Simulation summary

r2SCAN+SOC gives p-type conduction in Sr₂GeSe₂S₂ (Ama2, orthorhombic) a Seebeck coefficient at 600 K (doping 1e+18 per cm³) of 711 μV/K, a Seebeck coefficient at 600 K (doping 1e+19 per cm³) of 512 μV/K, a Seebeck coefficient at 600 K (doping 1e+20 per cm³) of 316 μV/K and a Seebeck coefficient at 600 K (doping 1e+21 per cm³) of 132 μV/K.
r2SCAN+SOC gives conduction-band electrons in dysprosium arsenide (DyAs) (Fm3̄m, cubic) (remark: The undoped crystal's own electrons and holes change the coefficient by 10 μV/K or more up to 10²⁰ per cm³ at 300 K, up to 10²¹ at 600 K and up to 10²¹ at 900 K, and the second set's often at heavier doping and lower temperature too. Those values hang on the overlap, and on giving electrons and holes the same relaxation time. r2SCAN can close a real gap. In the DFT code and without spin-orbit coupling, HSE06 gives these bands no gap) a Seebeck coefficient at 600 K (doping 1e+18 per cm³) of -14 μV/K, a Seebeck coefficient at 600 K (doping 1e+19 per cm³) of -14 μV/K, a Seebeck coefficient at 600 K (doping 1e+20 per cm³) of -16 μV/K and a Seebeck coefficient at 600 K (doping 1e+21 per cm³) of -24 μV/K.
r2SCAN+SOC gives p-type conduction in cubic barium chloride (Fm3̄m, cubic) a Seebeck coefficient at 600 K (doping 1e+18 per cm³) of 842 μV/K, a Seebeck coefficient at 600 K (doping 1e+19 per cm³) of 643 μV/K, a Seebeck coefficient at 600 K (doping 1e+20 per cm³) of 446 μV/K and a Seebeck coefficient at 600 K (doping 1e+21 per cm³) of 254 μV/K.
r2SCAN+SOC gives conduction-band electrons in beryllium sulfate (BeSO₄) (I4̄, tetragonal) a Seebeck coefficient at 600 K (doping 1e+18 per cm³) of -516 μV/K, a Seebeck coefficient at 600 K (doping 1e+19 per cm³) of -320 μV/K and a Seebeck coefficient at 600 K (doping 1e+20 per cm³) of -141 μV/K.